First-principles data

According to harmonic transition-state theory on RPBE//rev-vdW-DF2, the reaction HCOOH* → HCO* + OH* on Rh(211) precovered with 1.7 hfac per nm² (1.78 nm² cell, hfac: hexafluoroacetylacetonate) (remark: the layer has a lower arrangement that the search missed; the search may have missed a lower arrangement of the layer) has a log10 of the forward rate constant in s⁻¹ (200 °C) of 2.6, a log10 of the forward rate constant in s⁻¹ (300 °C) of 4.3, a log10 of the forward rate constant in s⁻¹ (400 °C) of 5.5 and a log10 of the backward rate constant in s⁻¹ (300 °C, per site at unit coverages) of -0.6.

At the harmonic transition-state theory on RPBE//rev-vdW-DF2 level, IrF5* → IrF4* + F* on Ir(100) shows a log10 of the forward rate constant in s⁻¹ (200 °C) of 9.1, a log10 of the forward rate constant in s⁻¹ (300 °C) of 9.8, a log10 of the forward rate constant in s⁻¹ (400 °C) of 10.3 and a log10 of the backward rate constant in s⁻¹ (300 °C, per site at unit coverages) of 7.0.

At the harmonic transition-state theory on RPBE//rev-vdW-DF2 level, the reaction Ru(C2H5)Cp(CO)2* → Ru(C2H5)Cp(CO)* + CO* on Ru(0001) precovered with 7.5 CO per nm² (surface cell area 1.59 nm²) (remark: may be too fast, as any rise to the separated fragments isn't counted; the reactant is unbound in this method, so this means little) shows a log10 of the forward rate constant in s⁻¹ (200 °C) of 9.2, a log10 of the forward rate constant in s⁻¹ (300 °C) of 9.9 and a log10 of the forward rate constant in s⁻¹ (400 °C) of 10.4.